crystal & case & functional & remark & log10 of the net rate per site in s⁻¹, ignoring competing reactions (150 °C) & log10 of the net rate per site in s⁻¹, ignoring competing reactions (250 °C) & log10 of the net rate per site in s⁻¹, ignoring competing reactions (350 °C) \\
\hline
amorphous SiO2 surface with an OH density of 4.1 nm⁻² & reaction O-H* + HfCl4 → O-HfCl3* + HCl at a full inhibitor layer of 1,3-dimethylimidazol-2-ylidene (bound by IMe + H* → C5H9N2*; 0.7 per nm²), A = 1.45 nm², P = 10 Pa & transition-state theory on HSE06-D3(BJ)//r²SCAN+rVV10 & not checked against measurements; one patch of a glass that a learned potential made; the slab has a lower form; with estimated vibrations & 2.9 & 4.0 & 4.1 \\